{"formula": "Sc-Ti-Ir compound ScTiIr", "case": "(001)-oriented film, thickness t ≈ 8 Å (ordered-cell indices), La substitution at the outermost Sc sites", "xc": "HSEsol", "net magnetic moment μ [μB per atom]": 0.26}
{"formula": "AuAlClBr3", "case": "two-dimensional crystal", "xc": "HSE06", "remark": "doubtful", "CBM depth below vacuum [eV]": 3.04}
{"formula": "tetragonal BaTiO3", "sg": "P4mm", "case": "Lu substituting for Ba, 1 in 8", "xc": "PBEsol", "substitutional energy [eV]": 0.20}
{"formula": "(110)-oriented Cs2SiH6 surface", "sg": "Fm-3m", "case": "8.9 Å slab", "xc": "LDA", "ionisation energy [eV]": 3.78}
{"formula": "CdZn5Se4Te2", "sg": "P31m", "xc": "PBEsol", "Hill shear modulus [GPa]": 23.85, "aggregate Young's modulus Y (VRH) [GPa]": 62.81, "elastic constant C11 [GPa]": 90.91, "elastic constant C12 [GPa]": 44.11, "elastic constant C13 [GPa]": 34.14, "elastic constant C33 [GPa]": 108.5}
{"formula": "Sr2ZnPAs", "sg": "P21/m", "xc": "r2SCAN", "mean atomic volume [Å^3/atom]": 27.8}
{"formula": "Mg2Y3Sc", "sg": "P4/mmm", "case": "(101) surface, 7.0 Å film", "xc": "v2-sregTM", "mean density of states in a window of roughly ±0.2 eV centred on EF [states/eV per atom]": 1.582}
{"formula": "(11-20)-oriented CdZn3Se2Te2 surface", "sg": "P3m1", "case": "6.3 Å slab", "xc": "r2SCAN+D3(BJ)-ATM", "CBM depth below vacuum [eV]": 3.43}
{"formula": "Lu4Sn3GeO14", "sg": "R-3m", "xc": "PBEsol", "theoretical band gap Eg [eV]": 2.75}
{"formula": "L12 VCo3", "xc": "optB88-vdW", "mean density of states in a window of roughly ±0.4 eV centred on EF [states/eV per atom]": 1.011}
{"formula": "Cd4ZnS3Se2", "sg": "Cm", "case": "neutral H interstitial, 30-atom cell, from the pure elements", "xc": "LDA", "remark": "doubtful: it includes the strain energy of another functional's geometry", "formation energy E_f [eV]": 1.26}
{"formula": "CuSnBiTe3", "sg": "P21/m", "xc": "r2SCAN+SOC", "remark": "doubtful: it includes the strain energy of another functional's geometry", "formation energy [eV atom⁻¹]": -0.13}
{"formula": "Zr-Au compound Zr3Au", "sg": "P4/mmm", "xc": "r2SCAN", "formation energy [eV atom⁻¹]": -0.33}
{"formula": "ordered In0.75Ga0.25As", "sg": "P-4m2", "case": "neutral In-on-Ga antisite (InGa), 32-atom cell, μi = μi(pure element)", "xc": "PET-OMat-S (machine-learned potential)", "formation energy E_f [eV]": 0.09}
{"formula": "ordered Ga0.375Al0.625As", "sg": "Pm", "case": "Si-on-Al substitution (SiAl) (site 2 of 5), 1-in-10 replacement", "xc": "r2SCAN", "unit-cell parameter a [angstrom]": 8.004, "b [angstrom]": 4.057, "cell length c [angstrom]": 11.24, "mean dopant–neighbour distance over the 4 closest atoms [angstrom]": 2.417, "per-atom volume change ΔV/V0 [%]": -0.116}
{"formula": "Zr5Ga2Sb (zirconium gallium antimonide)", "sg": "Fmmm", "case": "neutral Zr-on-Ga antisite (ZrGa), 32-atom cell, μi = μi(pure element)", "xc": "vdW-DF2", "remark": "doubtful: it includes the strain energy of another functional's geometry", "formation energy E_f [eV]": 1.85}
{"formula": "Pb3SnS4 (lead tin sulfide)", "sg": "Pmn21", "case": "neutral S monovacancy (VS) (site 1 of 3), 32-site supercell", "xc": "HSE06", "avg. 1NN radial relaxation around the defect (+ outward, − inward) [angstrom]": -0.110, "largest atomic shift in the host crystal [angstrom]": 0.409}
{"formula": "Y2GaSi2 (yttrium gallium silicide)", "sg": "P4/mbm", "case": "neutral interstitial H (H_i), 30-atom cell, μi = μi(pure element)", "xc": "r2SCAN+SOC", "remark": "doubtful: it includes the strain energy of another functional's geometry", "formation energy E_f [eV]": 0.28}
{"formula": "Nb-Cr-Pt compound NbCrPt6", "sg": "P4/mmm", "case": "Mo-on-Cr substitution (MoCr), 1-in-4 replacement", "xc": "r2SCAN", "substitutional energy [eV]": 0.98}
{"formula": "(11-20)-oriented ordered Mg0.25Hg0.75Te surface", "sg": "R3m", "case": "4.6 Å slab", "xc": "HSEsol", "ionisation energy [eV]": 5.70}
{"formula": "NaBa3RuO6", "sg": "R-3c", "case": "K substituting for Ba, 1 in 12", "xc": "r2SCAN", "remark": "not the ground state", "unit-cell parameter a [angstrom]": 10.14, "cell length c [angstrom]": 11.84, "mean dopant–neighbour distance over the 8 closest atoms [angstrom]": 2.826, "per-atom volume change ΔV/V0 [%]": -0.322}
{"formula": "Pd2B", "sg": "Pnnm", "case": "(110) surface, 13.8 Å film", "xc": "vdW-DF", "mean density of states in a window of roughly ±0.2 eV centred on EF [states/eV per atom]": 0.297}
{"formula": "K2SrZn2S4", "sg": "C2/m", "xc": "PBEsol", "aggregate shear-wave velocity VS [km/s]": 2.132, "Debye temperature ΘD from the average sound velocity [K]": 241.9}
{"formula": "(0001)-oriented ilmenite zinc metastannate surface", "case": "4.7 Å slab", "xc": "PBEsol", "CBM depth below vacuum [eV]": 4.28}
{"formula": "hexagonal perovskite Ba5Ta4O15", "case": "Na-on-Ba substitution (NaBa) (site 1 of 3), 1-in-5 replacement", "xc": "PBEsol", "remark": "doubtful", "total spin magnetic moment of the cell [μB]": 0.524, "max. atomic spin moment ms [μB]": 0.042}
{"formula": "TiTa2Se4 (titanium tantalum selenide)", "sg": "C2/m", "case": "(110) facet, 13.1 Å slab", "xc": "r2SCAN", "average nearest-neighbour interatomic distance [angstrom]": 2.552, "extent of the slab's atomic coordinates along the surface normal [angstrom]": 12.66, "min. internuclear distance [angstrom]": 2.471}
{"formula": "Nb-Ta compound NbTa8", "sg": "I4/mmm", "xc": "MACE-MPA-0 (machine-learned potential)", "B0 [GPa]": 196}
{"formula": "MgPb4S4Se", "sg": "C2/m", "xc": "MACE-MPA-0 (machine-learned potential)", "B0 [GPa]": 38}
{"formula": "(10-10)-oriented NaGeP surface", "sg": "P63mc", "case": "12.5 Å slab", "xc": "HSE06", "theoretical Eg (direct) [eV]": 1.195}
{"formula": "V3CoNi2Si3 (vanadium cobalt nickel silicide)", "sg": "P3m1", "case": "(11-20) facet, 7.4 Å slab", "xc": "SOGGA", "remark": "doubtful: it includes the strain energy of another functional's geometry", "surface energy σ [J m-2]": 1.96}
{"formula": "Zr7TiSi4", "sg": "Amm2", "xc": "r2SCAN", "theoretical band gap Eg [eV]": 0.00}
{"formula": "MgCdZn4O6 (magnesium cadmium zinc oxide)", "sg": "Cmmm", "xc": "r2SCAN", "mean atomic volume [Å^3/atom]": 10.4}